DFT results

(001)-oriented Si with an otherwise Cl-saturated 2×1 surface reconstruction, reaction SiH3Cl(g) → SiH3* + Cl* (dissociative adsorption) at the two atoms of one dimer (bare Si and bare Si), 2.36 nm² cell by transition-state theory on HSE06-D3(BJ)//r2SCAN+rVV10 (remark: r2SCAN+rVV10 missed its lab check on barriers) → log10(r/s⁻¹) per free site from the gas at 1 Torr and 800 °C 4.5, log10(r/s⁻¹) per free site from the gas at 1 Torr and 1000 °C 4.2, lg(k/s⁻¹) for passage over the barrier from the adsorbed state at 400 °C 10.8, lg(k/s⁻¹) for passage over the barrier from the adsorbed state at 600 °C 11.1, lg(k/s⁻¹) for passage over the barrier from the adsorbed state at 800 °C 11.3, lg(k/s⁻¹) for passage over the barrier from the adsorbed state at 1000 °C 11.4
Mo, helium diffusing interstitially, path: the lowest for long-range travel by PBEsol → Em 0.07 eV
gas-phase electron-impact dissociative ionization e + Mo(CO)4(PH3) → Mo(CO)3(PH3)⁺ + CO + 2e by ωB97M-V//ωB97X-D3(BJ) (remark: not checked against measurements; far from the other functionals) → reaction threshold energy from thermochemistry at 0 K 8.74 eV
gas-phase reaction ZnCl(NEtMe) → ZnHCl + MeN=CHMe by transition-state theory on ωB97M(2)//PBE0-D3(BJ) (remark: not checked against measurements) → log10 of the first-order rate coefficient at the high-pressure limit, in s⁻¹, at 200 °C -6.5, log10 of the first-order rate coefficient at the high-pressure limit, in s⁻¹, at 300 °C -3.0, log10 of the first-order rate coefficient at the high-pressure limit, in s⁻¹, at 400 °C -0.5
one added water molecule (whole or as two hydroxyls) in amorphous In-Ga oxide (In:Ga = 3:1), at a site beside a void where it rests at charge 0 as two hydroxyls, with O bonded to Ga at 1.94 Å, In at 2.18 Å, and O bonded to In at 2.21 Å, In at 2.23 Å by HISS (remark: a learned potential made the glass; not checked against measurements, and a related check on crystals missed; one site in one model) → ΔE(molecule → 2 OH) -1.15 eV
baddeleyite-type HfO2, vacancy-aluminum pair (Vac(O)–Al(Hf)), charge 0, spin 1/2, on the O site with 3 Hf at a mean 2.08 Å, about C1 symmetry, nucleus: Al with 5 O at 1.84 to 2.05 Å, part of the defect, 4.31 Å from the atom with the most spin by HSE06 → quadrupole coupling constant CQ(²⁷Al) 8.86 MHz, EFG asymmetry (Vxx − Vyy)/Vzz 0.16, net unpaired spin inside the atomic Voronoi polyhedron 0.066 electrons, l = 0 projected spin population in the atom's PAW sphere 0.004 electrons, site-projected net spin of p character (PAW sphere) 0.005 electrons, d contribution to the site's PAW-sphere spin magnetisation 0.002 electrons
gaseous RuH(PF3)2⁻, singlet, anion of: hydridobis(trifluorophosphine)ruthenium by ωB97M-V//ωB97X-D3(BJ) → electronic energy difference (triplet minus singlet) 0.47 eV
rutile-based superlattice of TiO2 and SiO2 layered parallel to the (001) plane, 2 and 2 cation planes in turn, stress-free, space group P-421m, the ideal rutile cell's axes a ≤ b, single domain at 0 K and fixed strain by r2SCAN+rVV10 with PBEsol's Born charges and ε∞ (remark: this method missed its lab check; functionals disagree on whether it's polar; undoped rutile TiO2 comes out much too soft) → ⟨εs⟩ 165, total (electronic + ionic) out-of-plane dielectric constant 26.1, static κ along the a axis 234, static dielectric tensor component εbb 234, static dielectric tensor component εcc 26.1
an isolated pair of neutral He and Cu atoms, lowest electronic state found, relative to the separate atoms by scalar-relativistic r2SCAN (remark: not checked against measurements) → energy relative to the separated atoms at R = 0.05 Å 11415.7 eV, energy relative to the separated atoms at R = 0.07 Å 7174.3 eV, energy relative to the separated atoms at R = 0.1 Å 4216.2 eV, energy relative to the separated atoms at R = 0.125 Å 2954.8 eV, energy relative to the separated atoms at R = 0.15 Å 2168.7 eV, energy relative to the separated atoms at R = 0.2 Å 1258.8 eV
wurtzite-phase Al0.67Sc0.33N (0001) layer between two grounded Si-terminated NiSi2 (111) contacts, 8 cation planes thick, ordered alloy with zigzag chains of the rarer cation, fluorite-type NiSi2 strained to fit the film, abrupt single-domain model, polarized from bottom to top, with one N vacancy in the outermost layer at the bottom interface, one per 83 Å², neutral cell by PBEsol with a finer k-mesh on r2SCAN+rVV10 geometries (remark: not checked against measurements) → uncorrected energy cost of creating a vacancy, taking N2 at 0 K as the reference state 2.43 eV
substitutional N at the O site in a-InGaZnO with In:Ga:Zn = 2:1:2, at an O site originally bonded to Zn at 1.97 Å, In at 2.04 Å, In at 2.09 Å by HISS (remark: a learned potential made the glass; not checked against measurements, and a related check on crystals missed; a single hole may be bound too weakly; one site in one model) → charge-state transition level (+/0) under the CBM 1.52 eV, charge-state transition level (0/−) under the CBM 0.19 eV, charge-state transition level (+/0) referenced to the VBM 1.81 eV, charge-state transition level (0/−) referenced to the VBM 3.14 eV
gaseous carbon tetrafluoride (CF4), C atom (bonded to 4 F), isolated molecule by RPBE ΔSCF on r2SCAN+rVV10 geometries → C 1s CEBE (vs. vacuum, calibrated to one measured line) 301.22 eV, XPS chemical shift of C 1s vs. C bonded to 4 H in CH4(g) 10.38 eV
the reaction Cu(acac)2* → Cu(CH3C(O)CHC(CH2)O)(acac)* + H* on Al-terminated θ-CuAl2(001) precovered with 21.9 Cu per nm², 1.83 nm² cell, acac: acetylacetonate by rev-vdW-DF2 (remark: this method missed its lab check on clean surfaces' barriers; counts from the reactant's rearranged layer; the top may be too high, as its layer is in a higher form than the reactant's; the layer is metastable; the clean surface was searched harder than the layer; it binds differently on the clean surface) → transition-state destabilization relative to the clean surface, both energies referenced to the gas (positive = less stable) 1.01 eV
antipolar orthorhombic Pbca ZrO2 with a barium cation fraction of 3.12% and a compensating oxygen-vacancy concentration of 1.56% of O sites, clamped to the polar phase's (111) plane at +3% biaxial strain, in its own lowest orientation, one quasi-random Zr31BaO63 cell by HSE06 on r2SCAN+rVV10 geometries (remark: not checked against measurements) → energy relative to the polar orthorhombic Pca2_1 film 11.1 meV per formula unit
amorphous HfO2 between TiN(001) electrodes with 5.2 more O per nm², N atom (bonded to 1 Al at 1.86 Å and 3 Ti at 1.97 to 2.03 Å; bonded to the added Al; in the electrode's outer plane) at Al on Ti's site (0.9 Å outside the electrode's outer plane) in a stack by r2SCAN (remark: one small model of the interface; the stack has a lower, rebuilt form; includes a wider rearrangement of the stack; atoms move off their sites) → topological (Bader) charge of N in the ground state -1.78 e
fcc Ag bicrystal boundary of Σ3 asymmetric tilt type, (22-1)∥(001), tilt axis [1-10] by LAK + Landauer transport (remark: the same calculation in r2SCAN missed its lab check) → area-normalized resistance 0.118 fΩ m², ⟨R⟩ for electrons impinging from the (22-1) grain 10.7 %, ⟨R⟩ for electrons impinging from the (001) grain 7.92 %, Landauer G/A 0.7885 ×10¹⁵ S/m²